Simulation summary

[r2SCAN+rVV10] adsorbed CHF₃ on bare Cu(111), coverage 1.14 per nm², intact (remark: this method missed its lab check): ΔE_ads (negative means binding) = -0.23 eV
[HSE06-D3//r2SCAN+rVV10] AlMe2Cl adsorbed on 4H-SiC(0001), with one H on each top Si atom, coverage 1.02 per nm², intact (remark: not checked against measurements; counts from the monomer, though the vapour can be largely dimers): ΔE_ads (negative means binding) = -0.55 eV
[r2SCAN+rVV10] trimethyl(pyrrolidino)silane adsorbed on amorphous SiO2 with 2.1 OSiMe3 and 2.1 OH per nm², coverage 0.69 per nm², intact (remark: not checked against measurements; one small patch, and a learned potential made the glass; the surface is metastable, as it has a lower form): ΔE_ads (negative means binding) = -0.69 eV
[rev-vdW-DF2] CH₃CH(CH₃)NCH₂ adsorbed on CoAl(110) exposing both Al and Co atoms (remark: this method missed its lab check): binding energy to the surface (negative if bound) = -2.11 eV, formation energy (gas-phase references: CH₄, NH₃, H₂) = 2.06 eV
[HSE06-D3//r2SCAN+rVV10] Ti(NMe2)4 adsorbed on Si(100)-(2×1), with one H on each dimer atom, coverage 0.85 per nm², intact (remark: not checked against measurements): ΔE_ads (negative means binding) = -0.76 eV
[ωB97M-V//r2SCAN+rVV10] Cr(CO)6 adsorbed on hydroxylated monoclinic HfO2(-111), with 2.3 terminal OH and 2.3 bridging OH per nm², coverage 0.76 per nm², intact (remark: not checked against measurements; a bond of the surface opens): ΔE_ads (negative means binding) = -0.94 eV
[rev-vdW-DF2//r2SCAN+rVV10] In(NMe2)3 adsorbed on bare amorphous InGaZnO4, coverage 0.86 per nm², intact (remark: not checked against measurements; one small patch, and a learned potential made the glass; counts from the monomer, though the vapour can be largely dimers): ΔE_ads (negative means binding) = -3.92 eV
[RPBE//rev-vdW-DF2] 1,3-cyclohexadiene adsorbed on Mo(321), chd: 1,3-cyclohexadiene (remark: the same calculation in rev-vdW-DF2 missed its lab check): binding energy to the surface (negative if bound) = -1.69 eV, E_f (vs. CH₄(g), H₂(g)) = 5.58 eV
[rev-vdW-DF2] Al(CH₃CH(CH₃)O)I2 adspecies on the Al-terminated (110) surface of Al₃Ti (remark: this method missed its lab check): binding energy to the surface (negative if bound) = -2.93 eV, formation energy with Al(s), CH₄(g), H₂O(g), HI(g) and H₂(g) as reference species = -3.42 eV
[vdW-DF2] BCl₃ adsorption on the pristine TiN(111) slab with Ti termination, coverage 1.08 per nm², intact (remark: the same calculation in r2SCAN+rVV10 missed its lab check; at best metastable, as a reacted form is lower in r2SCAN+rVV10): ΔE_ads (negative means binding) = -2.26 eV
[RPBE-D3//r2SCAN+rVV10] NH2 adsorbed on hydroxylated wurtzite ZnO(10-10), with 3.0 terminal OH, 3.0 bridging OH and 3.0 H2O per nm², coverage 0.75 per nm², intact (remark: not checked against measurements): ΔE_ads (negative means binding) = -0.51 eV
[RPBE-D3//r2SCAN+rVV10] NH adsorbate on a bare germanium (100) substrate, p(2×2) buckled-dimer surface, coverage 0.78 per nm², intact (remark: the same calculation in r2SCAN+rVV10 missed its lab check; at best metastable, as a reacted form is lower in r2SCAN+rVV10): ΔE_ads (negative means binding) = -3.40 eV